First-principles data

KSrI3 in P4/mbm / PBE+D3+SOC (remark: doubtful: it includes the strain energy of another functional's geometry) / heat of formation: -1.99 eV/atom